Computed values

When ullmannite-type IrSbS is calculated with HSE06, the E_form is -0.7 eV atom⁻¹.
When La3Pd4 in R-3 is calculated with r²SCAN, the E_form is -0.9 eV atom⁻¹.
We ran r2SCAN+rVV10 on Sc2BiS in R-3m, No. 166 and found that its E_form is -1.4 eV atom⁻¹.
We ran r2SCAN+rVV10 on Zr3Bi2Te in P63/mmc and found that its E_form is -0.6 eV atom⁻¹.
When CdRe2O8 in P-3m1 is calculated with r²SCAN, the E_form is -1.7 eV atom⁻¹.
We ran r²SCAN on Y2Zr2N3 in R-3m and found that its E_form is -1.6 eV atom⁻¹.
When HoHfGe in P4/nmm is calculated with r²SCAN, the E_form is -0.7 eV atom⁻¹.
We ran r2SCAN+rVV10 on Dy2(CN2)NCl in Cmmm, No. 65 and found that its E_form is -1.7 eV atom⁻¹.